Calculations on SrSn2Se5 (Pccn) with r2SCAN meta-GGA yield a volume of 28.2 Å3/atom.
Calculations on GaSiAsO5 (C2/c) with r2SCAN+rVV10 yield a volume of 13.1 Å3/atom.
With r2SCAN meta-GGA, we obtain for Ti₂Cr₂GaC₃ (P6₃/mmc) a volume of 11.1 Å3/atom.
With r2SCAN+U, we obtain for MnSbO₄ (I4₁md) a volume of 11.0 Å3/atom.
Calculations on HfTi3O5 (Cm) with r2SCAN+U yield a volume of 11.4 Å3/atom.
Calculations on CaFe2ScN3 (P2/m) with r2SCAN meta-GGA yield a volume of 12.9 Å3/atom.
With r2SCAN meta-GGA, we obtain for BaW2O7 (P-1) (no spin) a volume of 15.0 Å3/atom.
Calculations on CuIn₃Te₅ (P2₁) with r2SCAN+rVV10 yield a volume of 33.0 Å3/atom.